Computed values

Q: What does DFT-r2SCAN give for a Zn atom (neighbours O at 1.92, 1.97 and 2.07 Å; H at 1.61 Å; nearest metal Zn at 2.76 Å; 1.61 Å from the defect) at interstitial H (charge -1; as H on metal; nearest metals Zn at 1.6 Å, Zn at 1.7 Å, Zn at 2.7 Å, Zn at 2.9 Å and Zn at 3.0 Å) in amorphous oxide of Ga and Zn in the atomic ratio 1:5 (remark: not checked against measurements; a learned potential made the glass; usually not the lowest form at this charge; includes a lasting rearrangement of the glass; without the cell's charged background, about 0.2 eV higher per unit of positive charge; with the core hole its sign may differ)?
A: The initial-state Zn 1s binding-energy shift (relative to its element's mean in the defect-free film) is 0.67 eV and the initial-state Zn 1s binding-energy shift (relative to the same atom without the defect) is 0.44 eV.

Task: estimate the DFT-r2SCAN result for a Zn atom (bonded to 4 O; 2.23 Å from the defect) at interstitial H (charge -1; as a hydroxyl; nearest metals Zn at 2.2 Å, Zn at 2.4 Å, Zn at 2.5 Å, Zn at 2.6 Å and Zn at 2.7 Å) in amorphous oxide of Ga and Zn in the atomic ratio 1:2 (remark: not checked against measurements; a learned potential made the glass; metals trap two of the electrons, and in HSE06 such forms are almost never as stable as charge +1; includes a lasting rearrangement of the glass; without the cell's charged background, about 0.2 eV higher per unit of positive charge; with the core hole its sign may differ).
Answer: initial-state Zn 1s binding-energy shift (relative to its element's mean in the defect-free film) 0.07 eV and initial-state Zn 1s binding-energy shift (relative to the same atom without the defect) 0.05 eV

Task: estimate the DFT-r2SCAN result for a Zn atom (bonded to 4 O; 3.53 Å from the defect) at interstitial H (charge -1; as H on metal; nearest metals Zn at 1.6 Å, In at 2.2 Å, Zn at 2.4 Å, Zn at 3.1 Å and In at 3.3 Å) in amorphous oxide of In and Zn in the atomic ratio 1:2 (remark: not checked against measurements; a learned potential made the glass; usually not the lowest form at this charge; without the cell's charged background, about 0.2 eV higher per unit of positive charge; with the core hole its sign may differ).
Answer: initial-state Zn 1s binding-energy shift (relative to its element's mean in the defect-free film) 0.00 eV and initial-state Zn 1s binding-energy shift (relative to the same atom without the defect) -0.15 eV